First-principles data

Formula, Symmetry, System, Method, V/N [Å³ per atom]
Ti2NbSi2, "P4/mbm, no. 127", -3% uniaxial strain along [110], PET-OMat-S (machine-learned potential), 15
ZrPtS2Se2, "P3m1, no. 156", -, rVV10, 23
InSiP, "R3m, no. 160", -, PET-MAD-S 1.6 (machine-learned potential), 24
ScTaO4, "C2/c, no. 15", -, MACE-MPA-0 (machine-learned potential), 11
BeAg2SnTe4, I-42m, -, DFT (PBEsol), 29
BeZnSe2, "I-42d, no. 122", -, r2SCAN meta-GGA, 20
InGa3AlN5, "R3m, no. 160", +0.8% biaxial strain in the (0001) plane, DFT (PBEsol), 12
Mg4IrCuGe2, "P-6m2, no. 187", -, HSE06 hybrid DFT, 17
GaSb-I, -, -2% biaxial strain in the (001) plane, M06-SX, 28
HgBi2, "P-3m1, no. 164", -, r2SCAN+rVV10, 32
Zn2HgPI3, Pm, -, PET-OMAD-S (machine-learned potential), 32
MgB2GeO6, "R-3, no. 148", -, r2SCAN meta-GGA, 9
SrO3, "Aea2, no. 41", -, DFT (PBEsol), 14
Li2PbGeS4, "I-42m, no. 121", -, r2SCAN meta-GGA, 21
Ba2CoPdN, P4/mmm, -, SG4, 22
BaMgPd2Zn2, "P-3m1, no. 164", -, r2SCAN+SOC, 21